Computed values

When TiVGaN (P-3m1, trigonal) is calculated with r2SCAN, the 400–700 nm absorption cross section per volume of a sphere in water in the small-particle limit is 13 μm²/μm³ and the 700–1350 nm absorption cross section per volume of a sphere in water in the small-particle limit is 5.5 μm²/μm³.
We ran r2SCAN on LaPd2B2C (I4/mmm) and found that its V_zz at the C nucleus is -2.66 ×10²¹ V/m² and its EFG asymmetry (C) is 0.00.